alpha-quartz SiO2 (space group P3221), vacancy of Si, net spin 1 μB at charge -1 and 0 μB at charge -2, in a metastable form at charge -1 | HISS (remark: one charge is never the lowest (negative U); such barriers missed their lab check, and real ones can be far lower) | classical activation energy for electron capture at charge -1, from the CC diagram: 1.43 eV | non-radiative electron-capture barrier by Marcus theory, starting from charge state -1: 1.38 eV | Marcus barrier height for hole trapping at the defect with charge -2: 1.85 eV
InGaZnO4 (space group P2/m), Sn on Ga's site next to interstitial H, with its cations ordered, net spin 1 μB at charge +1 and 0 μB at charge 0, in a metastable form at charge 0 | DD-r2SCAN (remark: one charge is never the lowest (negative U); the pair isn't bound at some charges; one vibration describes it poorly; such barriers missed their lab check, and real ones can be far lower) | classical activation energy for electron capture at charge +1, from the CC diagram: 0.04 eV | classical barrier to hole trapping by the defect in charge state 0, from configuration-coordinate curves: 1.34 eV